First-principles data

[rev-vdW-DF2//r2SCAN+rVV10] α-cristobalite SiO2(101) with a surface Cl concentration of 4.9 × 10¹⁴ atoms/cm², etch step (*O)SiCl3 + Cl2(g) → *OCl + SiCl4(g) (Cl2 breaking the last Si-O back bond; once the site has reacted with 2 HCl), A_cell = 1.63 nm² (remark: not checked against measurements): energy change on adsorption of the intact reactant (negative if bound) = -0.26 eV, E(separated products) − E(separated reactants) = 1.31 eV, E(adsorbed products) − E(separated reactants) = 0.98 eV, E_des of the gaseous product = 0.33 eV
[HSE06-D3(BJ)//r2SCAN+rVV10] clean Ge(111)-2×2 adatom surface, reaction NH3(g) → NH2* + H* (dissociative adsorption; NH2 goes to the Ge adatom and H to the Ge rest atom) at an adatom and the nearest rest atom (bare Ge and bare Ge), in-plane supercell area 1.66 nm² (remark: not checked against measurements): energy of adsorption before reaction, with negative values for bound states = -0.47 eV, overall reaction energy, from the separated reactants to the product = -0.52 eV
[HSE06-D3(BJ)//r2SCAN+rVV10] β-Si3N4 (0001) surface with NH2 and NH densities of 6.0 and 6.0 nm⁻², respectively, reaction N-SiH(NMe2)2* + NH2 → N-SiH(NH2)(NMe2)* + NMe2 (ligand's substitution by a radical; following N-H* + SiH(NMe2)3 → N-SiH(NMe2)2* + HNMe2; the grafted Si is bonded to one NH of the surface), in-plane supercell area 1.50 nm² (remark: not checked against measurements; an electron probably moves on adsorption; the surface has already gained unpaired spins): energy of adsorption before reaction, with negative values for bound states = -0.41 eV
[r2SCAN+rVV10] dimerized Si(100)-(2×1) with one terminal Si-Cl bond per dimer atom, etch step FNO(g) → F (held as an anion, near the surface but with no covalent bond to it) + NO (near the surface, with no covalent bond to it), with none of the surface's bonds parted, where the NO is held as a cation (the first reaction of FNO near the Si-Si back bond of (*Si)2(*SiCl)SiCl), A_cell = 1.18 nm² (remark: not checked against measurements): energy change on adsorption of the intact reactant (negative if bound) = -0.21 eV, energy of the product state with respect to the non-interacting reactants = -0.26 eV